DFT results

Formula; Symmetry; Case; Theory; Remark; Result
gaseous Si(SiMe3)Cl3; -; name: trichloro(trimethylsilyl)silane; ωB97M-V//ωB97X-D3(BJ); not checked against measurements; "adiabatic electron affinity (EA_a) 0.39 eV; vertical detachment energy of the anion 2.51 eV"
a-In-Ga-O (cation ratio In:Ga = 2:1); -; "In atom (neighbours O at 2.10, 2.12, 2.13 and 2.23 Å; H at 1.79 Å; nearest metal In at 3.27 Å; 1.79 Å from the defect) at an O vacancy holding one H (charge -1; as H on metal; the missing O was bonded to 2 In and 1 Ga; nearest metals In at 1.8 Å, In at 2.2 Å, Ga at 2.9 Å, Ga at 3.2 Å and Ga at 3.2 Å)"; r²SCAN; "not checked against measurements; a learned potential made the glass; it may ionize in a larger cell; metals trap two of the electrons, and in HSE06 such forms are almost never as stable as charge +1; without the cell's charged background, about 0.2 eV higher per unit of positive charge; with the core hole its sign may differ"; "ΔE_B(In 1s, initial state) with respect to the pristine-film In average 0.33 eV; ΔE_B(In 1s, initial state) with respect to the same site in the defect-free cell 0.46 eV"
I-atom loss on electron ionization of gaseous ZrClI (products: ZrCl⁺ + I + 2 e⁻); -; -; r2SCAN-D4//ωB97X-D3(BJ); not checked against measurements; thermodynamic threshold energy at 0 K 10.49 eV
the reactant complex of the gas-phase abstraction Ru(dmbd)(CO)3 + Cl → Ru(CH3C(CH2)C(CH2)CH2)(CO)3 + HCl; -; "doublet; dmbd: 2,3-dimethylbutadiene"; PW6B95-D3(BJ)//ωB97X-D3(BJ); not checked against measurements; relative enthalpy ΔH at 298 K (isolated reactants taken as zero) -137.1 kJ mol⁻¹
gas-phase dissociative ionization e⁻ + BCl2(dmae) → BCl2⁺ + dmae + 2 e⁻; -; dmae: 2-dimethylaminoethoxo; ωB97M-V//ωB97X-D3(BJ); not checked against measurements; thermodynamic threshold energy at 0 K 13.65 eV
fluorinated β-Ga₂O₃(010) with 11.6 F/nm²; -; reaction Ga(acnac)* + F* + Hacnac(g) → Ga(acnac)2* + HF(g) (acnac = 4-iminopent-2-en-2-olate) at a top Ga atom (originally bonded to 3 F and 2 O), periodic surface cell, 1.37 nm² in area; rev-vdW-DF2//r2SCAN+rVV10; "not checked against measurements; a state may be metastable; the surface is metastable, as it has a lower form"; ΔE of ligand uptake -0.21 eV
CClBr + Br⁻ channel of DEA to gaseous CClBr₂; -; -; r2SCAN-D4//ωB97X-D3(BJ); not checked against measurements; thermodynamic threshold energy at 0 K -0.87 eV
amorphous phase of In-Ga-Zn-O with 10:1:1 cation stoichiometry; -; "O atom (bonded to 3 In and 1 Ga; 2.76 Å from the defect) at an O vacancy holding one H (charge +1; as H on metal; the missing O was bonded to 4 In; nearest metals In at 2.0 Å, In at 2.3 Å, In at 2.6 Å, In at 2.7 Å and Ga at 3.4 Å)"; HSE06 on r2SCAN geometries; "such values missed their lab check; a learned potential made the glass; the sign means little, as η is near 1"; ¹⁷O C_Q 2.23 MHz
α-quartz SiO₂; -; interstitial H next to Zr at the Si position, charge 0, spin 1/2, about C1 symmetry, nucleus: Si with 4 O at 1.61 to 1.62 Å, 4.93 Å from the atom with the most spin; HSE06; "this charge is never the stable one; the isotropic part lacks core polarization"; "²⁹Si principal hyperfine coupling constant (smallest in magnitude) -17.3 MHz; middle principal silicon-29 HFC value by magnitude -17.3 MHz; silicon-29 hyperfine interaction along the principal axis of strongest coupling -19.9 MHz"
otherwise H-covered Ge(001)-2×1, strained by +1.5% in its plane; -; "reaction Cl* + H* → HCl(g) (recombinative desorption; both atoms leave one Ge atom) with both atoms from the first of two neighbouring top atoms that aren't dimerised (GeH-Cl and GeH-H), 2.64 nm² cell"; RPBE//r2SCAN+rVV10; r2SCAN+rVV10 missed its lab check on barriers; "activation barrier 1.64 eV; energy barrier of the reverse surface reaction, from adsorbed products 0.71 eV"
Y₂Ir₃Ge₅; Ibam, No. 72; relaxed using the r2SCAN functional, c the shortest axis and b the longest; HSE06 + Boltzmann transport with a constant relaxation time; the same calculation in r2SCAN missed its lab check on Hall coefficients for a constant mean free path; "weak-field ordinary Hall coefficient at 295 K with the magnetic field along the a axis 2.62 ×10⁻¹⁰ m³/C; 295 K ordinary Hall coeff. (low field, B along b, − for electrons, + for holes) -0.664 ×10⁻¹⁰ m³/C; ordinary weak-field Hall coefficient at 295 K with the field along the c axis (negative for electron-like carriers) 14.3 ×10⁻¹⁰ m³/C; ordinary R_H at 295 K (low-field limit, directional average, negative if electron-like) 5.43 ×10⁻¹⁰ m³/C"
two-atom system of uncharged Sc and Ta in free space; -; lowest-lying state found, central collision (b = 0), energy in the centre-of-mass frame; scalar-relativistic r2SCAN; "not checked against measurements; lacks spin-orbit coupling, which matters here"; "classical turning point at 1 eV 1.741 Å; classical turning point at 3 eV 1.659 Å; classical turning point at 10 eV 1.504 Å; classical turning point at 30 eV 1.312 Å; classical turning point at 100 eV 1.060 Å"
Mg/Zr co-substituted wurtzite GaN with cation-site fractions of 4.17% Mg and 4.17% Zr; -; cell relaxed to zero stress, single Ga₄₄Mg₂Zr₂N₄₈ SQS, all units switched together via the layered hexagonal phase; r2SCAN+rVV10; -; "mean anion displacement between the two polarization states, relative to the cations 1.265 Å; average dynamical charge per anion along the switching path -2.98 e"
amorphous In-Zn oxide (In:Zn = 5:1); -; "O atom (bonded to 3 In and 1 Zn; 3.85 Å from the defect) at interstitial H (charge +1; as a hydroxyl; nearest metals In at 2.4 Å, In at 2.5 Å, In at 2.6 Å, In at 2.8 Å and In at 3.3 Å)"; r²SCAN; "such values missed their lab check; a learned potential made the glass"; "¹⁷O C_Q 2.37 MHz; asymmetry parameter η of the electric field gradient tensor 0.58"
(001) SnF₄; -; ligand transfer F* + BCl3 → Cl* + BFCl2, which hands Cl to a top Sn atom (originally bonded to 6 F), periodic surface cell, 1.65 nm² in area; r2SCAN+rVV10; not checked against measurements; "adsorption energy of the reactant in the initial state, negative when bound -0.31 eV; ΔE_rxn (separated reactants → separated products) -0.90 eV; energy change from the separated reactants to the products as adsorbed, desorption not included -1.25 eV; reaction energy of the product desorption step 0.35 eV"
gas-phase ion-pair formation e⁻ + Rh(acac)(C2H4)2 → Rh(acac)(C2H4)⁻ + C2H4⁺ + e⁻; -; acac: acetylacetonato; B2GP-PLYP-D3(BJ)//ωB97X-D3(BJ); not checked against measurements; thermodynamic threshold energy at 0 K 11.29 eV